Computed values

| Compound | Space group | Functional | Result |
|---|---|---|---|
| Ta3WRu2 | P4/mmm | r2SCAN | Bader volume averaged over Ta sites 13.8 Å^3; Bader volume averaged over W sites 18.1 Å^3; Bader volume averaged over Ru sites 18.5 Å^3 |
| Fr2Tl3F5 | C2/m | r2SCAN | Bader volume averaged over Fr sites 39.0 Å^3; Bader volume averaged over Tl sites 29.4 Å^3; Bader volume averaged over F sites 16.4 Å^3 |
| KAlAs2O7 | P-1 | r2SCAN | Bader volume averaged over K sites 20.2 Å^3; Bader volume averaged over Al sites 3.2 Å^3; Bader volume averaged over As sites 7.6 Å^3; Bader volume averaged over O sites 15.5 Å^3 |
| Mn3Cr3Sn2O16 | Cm | r²SCAN+U | Bader volume averaged over Mn sites 6.7 Å^3; Bader volume averaged over Cr sites 6.9 Å^3; Bader volume averaged over Sn sites 10.2 Å^3; Bader volume averaged over O sites 12.9 Å^3 |